{"formula": "AuZr4C2As", "sg": "No. 187", "case": "Ta atom occupying a Zr lattice site (Ta_Zr) (site 2 of 2), substituted fraction x = 1/16", "xc": "r2SCAN+SOC", "remark": "doubtful: it includes the strain energy of another functional's geometry", "ΔE_sub [eV]": 0.77}
{"formula": "ordered AlP0.5Sb0.5", "sg": "No. 26", "case": "Zn atom occupying an Al lattice site (Zn_Al) (site 2 of 2), substituted fraction x = 1/16", "xc": "PBEsol", "ΔE_sub [eV]": 0.73}
{"formula": "ordered Sn0.1Ge0.3Si0.6", "sg": "No. 119", "case": "Ga atom occupying a Si lattice site (Ga_Si) (next to 2 Ge and 2 Si), substituted fraction x = 1/30", "xc": "PET-OMAD-S (machine-learned potential)", "ΔE_sub [eV]": -0.01}
{"formula": "KYIn2Cl6", "sg": "R3", "case": "Sr substituting for Y, 1 in 4", "xc": "SevenNet-l3i5 (machine-learned potential)", "ΔE_sub [eV]": 0.53}